formula  symmetry  experimental value  theory  result
K2Fe2O(C2O4)2Cl2·4H2O  Fdd2  -  r2SCAN + SOC  MAE per unit volume 0.028 MJ/m³; MCA energy 0.033 meV per magnetic atom
Fe2Co  C2/m  -  r2SCAN + SOC  MAE per unit volume 0.070 MJ/m³; MCA energy 0.0050 meV per magnetic atom; anisotropy field 0.071 T; hardness parameter κ 0.12; theoretical maximum energy product 136 kJ/m³
Ni2Pt6Ga  P42/mnm  -  r2SCAN + SOC  MAE per unit volume 0.71 MJ/m³; MCA energy 0.28 meV per magnetic atom; anisotropy field 7.6 T; hardness parameter κ 4.05; theoretical maximum energy product 11 kJ/m³
Li4CrO4  Cmcm  -  r2SCAN + SOC  MAE per unit volume 0.0023 MJ/m³; MCA energy 0.0012 meV per magnetic atom
Fe3Ni  P4/mmm  -  r2SCAN + SOC  MAE per unit volume 0.21 MJ/m³; MCA energy 0.015 meV per magnetic atom; anisotropy field 0.23 T; hardness parameter κ 0.22; theoretical maximum energy product 371 kJ/m³
Y2CoCu  Amm2  -  r2SCAN + SOC  MAE per unit volume 0.16 MJ/m³; MCA energy 0.085 meV per magnetic atom
Ni5Ir3  Cmmm  -  r2SCAN + SOC  MAE per unit volume 6.08 MJ/m³; MCA energy 1.2 meV per magnetic atom; anisotropy field 46 T; hardness parameter κ 8.26; theoretical maximum energy product 22 kJ/m³
KHgRuBr6  P312  -  r2SCAN + SOC  MAE per unit volume -1.11 MJ/m³; MCA energy -2.0 meV per magnetic atom
MoMnNi6  P4/mmm  -  r2SCAN + SOC  MAE per unit volume -0.39 MJ/m³; MCA energy -0.11 meV per magnetic atom
VNi7Sb2As2  I4/mmm  -  r2SCAN + SOC  MAE per unit volume 0.052 MJ/m³; MCA energy 0.058 meV per magnetic atom
MnCoSi  P-62m  -  r2SCAN + SOC  MAE per unit volume -0.14 MJ/m³; MCA energy -0.015 meV per magnetic atom
NbVPd2  P4/mmm  -  r2SCAN + SOC  MAE per unit volume 0.24 MJ/m³; MCA energy 0.092 meV per magnetic atom
FeNi  P6_3/mmc  FeNi (L1_0, P4/mmm): magnetic anisotropy constant 1.3 MJ/m³ (uniaxial Ku, partially ordered, order parameter 0.4)  r2SCAN + SOC  MAE per unit volume -0.34 MJ/m³; MCA energy -0.023 meV per magnetic atom
Sc4CoPdCu2  R-3m  -  r2SCAN + SOC  MAE per unit volume 0.035 MJ/m³; MCA energy 0.029 meV per magnetic atom
VTe2  C2/m  -  r2SCAN + SOC  MAE per unit volume 0.094 MJ/m³; MCA energy 0.045 meV per magnetic atom
La3Co4Sn4  I-43m  -  r2SCAN + SOC  MAE per unit volume -0.34 MJ/m³; MCA energy -0.13 meV per magnetic atom